{"formula": "(111) Ni₃B surface", "sg": "No. 62", "case": "NSP calculation", "xc": "DFT-r2SCAN", "workfunction [eV]": 4.73}
{"formula": "(100) Hf₁₂N₁₃ surface", "sg": "No. 87", "xc": "DFT-r2SCAN", "surface formation energy [J m-2]": 1.90}
{"formula": "Mg₃CdS₄", "sg": "No. 215", "xc": "DD-r2SCANH with spin-orbit coupling", "DD-r²SCANH direct–fundamental gap difference Eg,dir − Eg [eV]": 0.00}
{"formula": "K₂SiO₃", "sg": "No. 64", "measured": "K2SiO3 (orthorhombic): formation enthalpy = -1542 kJ/mol", "xc": "DFT-r2SCAN", "heat of formation [eV per atom]": -2.54}
{"formula": "Cs₃K₂Mg₄F₁₃", "sg": "No. 139", "xc": "r2SCAN+rVV10", "K0 [GPa]": 61}
{"formula": "V₃O₇", "sg": "No. 14", "xc": "r2SCAN+U", "magnetization M [μ_B/atom]": 0.10}
{"formula": "CaBe2(NH3)2F6", "sg": "P-3", "xc": "r2SCAN+rVV10", "shear elastic modulus [GPa]": 20, "elastic modulus (E) [GPa]": 48}
{"formula": "Ca₂MoTc₂O₁₂", "sg": "No. 15", "xc": "DFT-r2SCAN", "magnetization M [μ_B/atom]": 0.00}
{"formula": "Sc₄Ta₂C₄O", "sg": "No. 164", "xc": "DFT-r2SCAN", "average volume per atom [Å^3/atom]": 12.8}
{"formula": "Fe₂W₄O₁₁Te₂", "sg": "No. 65", "xc": "DFT-r2SCAN", "shear elastic modulus [GPa]": 65, "elastic modulus (E) [GPa]": 165}
{"formula": "Y₄GaTe₃", "sg": "No. 13", "xc": "DFT-PBEsol", "K0 [GPa]": 63}
{"formula": "Y₅Pt₇Se₂", "sg": "No. 139", "xc": "DFT-r2SCAN", "K0 [GPa]": 112}
{"formula": "HfTi₃Si₄O₁₆", "sg": "No. 115", "xc": "DFT-HSE06", "theoretical Eg [eV]": 4.29}
{"formula": "HfTi2SbN2", "sg": "P63/mmc", "xc": "DFT-r2SCAN", "crystal density [g/cm3]": 8.71, "E_hull (compound itself excluded from the hull) [meV atom⁻¹]": 149, "cohesive energy of the solid [eV per atom]": 6.00, "DOS at the Fermi level [per eV per atom]": 0.67}
{"formula": "AlW₂O₆", "sg": "No. 2", "xc": "DFT-r2SCAN", "average volume per atom [Å^3/atom]": 10.3}
{"formula": "W(N₃)₆", "sg": "No. 147", "xc": "r2SCAN+rVV10", "heat of formation [eV per atom]": 0.55}